Simulation summary

Formula & Method & Result \\
\hline
fcc Ag(110)/tetragonal GeO$_2$(110) interface, lattice match 2 & r2SCAN+rVV10 & d$_{min}$ (film–substrate) 2.23 Å; interface dipole (ID) -1.51 eV \\
tetragonal Ni$_2$B(110)/cubic PbS(111) interface & r2SCAN+rVV10 & d$_{min}$ (film–substrate) 2.13 Å; interface dipole (ID) 1.34 eV \\
tetragonal WSi$_2$(001)/rock-salt LiF(100) interface & r2SCAN+rVV10 & d$_{min}$ (film–substrate) 1.75 Å; interface dipole (ID) 1.94 eV \\
tetragonal Ta$_2$Ni(101)/cubic HfO$_2$(110) interface & r2SCAN+rVV10 & d$_{min}$ (film–substrate) 2.07 Å; interface dipole (ID) 1.83 eV \\
WC-type MoP(10-10)/orthorhombic CaSc$_2$O$_4$(001) interface & r2SCAN+rVV10 & d$_{min}$ (film–substrate) 1.67 Å; interface dipole (ID) 2.08 eV \\
P4/nmm TaMoN(001) on P42/nmc ZrO2(001) & r2SCAN+rVV10 & d$_{min}$ (film–substrate) 2.09 Å; interface dipole (ID) -0.841 eV \\
fcc Pd(100)/cubic CaS(100) interface & r2SCAN+rVV10 & d$_{min}$ (film–substrate) 2.45 Å; interface dipole (ID) 1.76 eV \\
Fm-3m LaBi(100) on P213 RuGe(100) & r2SCAN+rVV10 & d$_{min}$ (film–substrate) 2.74 Å; interface dipole (ID) -0.811 eV \\
hexagonal NbSe$_2$(0001)/orthorhombic Ag$_2$BaSnS$_4$(001) interface & r2SCAN+rVV10 & d$_{min}$ (film–substrate) 2.86 Å; interface dipole (ID) 0.796 eV \\
fcc Au(111)/cubic CaO(100) interface & r2SCAN+rVV10 & d$_{min}$ (film–substrate) 3.06 Å; interface dipole (ID) 1.63 eV \\
β-Ta$_2$N(0001)/hexagonal LaBr$_3$(10-10) interface & r2SCAN+rVV10 & d$_{min}$ (film–substrate) 2.44 Å; interface dipole (ID) 0.0912 eV \\
fcc Al(110)/cubic CsAu(110) interface & r2SCAN+rVV10 & d$_{min}$ (film–substrate) 2.49 Å; interface dipole (ID) 2.00 eV \\
Fm-3m Cu(111) on C2/c Y2GeO5(20-1), fit 3 & r2SCAN+rVV10 & d$_{min}$ (film–substrate) 1.96 Å; interface dipole (ID) 1.26 eV \\
R32 Ni3Se2(10-11) on P63/mmc BaAgSb(10-10) & r2SCAN+rVV10 & d$_{min}$ (film–substrate) 2.56 Å; interface dipole (ID) 0.864 eV \\
hexagonal CuS(0001)/fcc Au(111) interface & r2SCAN+rVV10 & d$_{min}$ (film–substrate) 2.60 Å \\
P63/mmc Ru(10-10) on Pc Ag2ZnSiS4(010) & r2SCAN+rVV10 & d$_{min}$ (film–substrate) 2.31 Å; interface dipole (ID) -0.339 eV \\
Pm-3m RuAl(100) on Fm-3m MgO(100), fit 2 & r2SCAN+rVV10 & d$_{min}$ (film–substrate) 2.30 Å; interface dipole (ID) 1.74 eV \\
tetragonal FePt(101)/β-BeO$_2$H$_2$(101) interface & r2SCAN+rVV10 & d$_{min}$ (film–substrate) 1.99 Å; interface dipole (ID) 1.50 eV \\
Pm-3m HoMg(110) on Cc Cu2GeS3(010) & r2SCAN+rVV10 & d$_{min}$ (film–substrate) 2.61 Å; interface dipole (ID) -0.969 eV \\
trigonal Co$_2$AlSi$_2$(01-11)/tetragonal Ga$_2$AsP(100) [zincblende (110)] interface & r2SCAN+rVV10 & d$_{min}$ (film–substrate) 2.26 Å; interface dipole (ID) -0.312 eV \\
fcc Au(111)/rhombohedral InGaZnO$_4$(11-20) interface & r2SCAN+rVV10 & d$_{min}$ (film–substrate) 2.46 Å; interface dipole (ID) 0.101 eV \\
orthorhombic RuB$_2$(110)/tetragonal K$_2$MgH$_4$(001) interface & r2SCAN+rVV10 & d$_{min}$ (film–substrate) 3.02 Å; interface dipole (ID) 1.96 eV \\
CrB-type NiB(110)/tetragonal WO$_3$(001) interface & r2SCAN+rVV10 & d$_{min}$ (film–substrate) 1.40 Å; interface dipole (ID) -1.58 eV \\
orthorhombic ZrPtGe(001)/rhombohedral KYS$_2$(0001) interface & r2SCAN+rVV10 & d$_{min}$ (film–substrate) 2.84 Å; interface dipole (ID) 3.58 eV \\
Pm-3m ScAl3(100) on P31c Ge3N4(10-10), fit 2 & r2SCAN+rVV10 & d$_{min}$ (film–substrate) 1.84 Å; interface dipole (ID) -0.594 eV \\
I4mm Pb2ZrTiO6(110) [perovskite (100)] on F-43m BeTe(100) & r2SCAN+rVV10 & d$_{min}$ (film–substrate) 1.55 Å \\
fcc Ag(100)/tetragonal Sr$_2$TiO$_4$(001) interface, lattice match 2 & r2SCAN+rVV10 & d$_{min}$ (film–substrate) 2.46 Å; interface dipole (ID) 2.16 eV \\
fcc Ag(110)/cuprite Cu$_2$O(110) interface, lattice match 2 & r2SCAN+rVV10 & d$_{min}$ (film–substrate) 2.57 Å; interface dipole (ID) -0.210 eV \\
α-Nd$_2$S$_3$(100)/cubic Ge(100) interface & r2SCAN+rVV10 & d$_{min}$ (film–substrate) 2.41 Å; interface dipole (ID) 0.156 eV \\
hcp Os(0001)/rock-salt LiH(100) interface, lattice match 2 & r2SCAN+rVV10 & d$_{min}$ (film–substrate) 1.76 Å; interface dipole (ID) 4.26 eV \\
fcc Ag(111)/orthorhombic GeSe(100) interface & r2SCAN+rVV10 & d$_{min}$ (film–substrate) 2.65 Å; interface dipole (ID) 0.217 eV \\
D03 Fe$_3$Si(111)/rhombohedral RbTmS$_2$(0001) interface & r2SCAN+rVV10 & d$_{min}$ (film–substrate) 3.73 Å; interface dipole (ID) 3.16 eV \\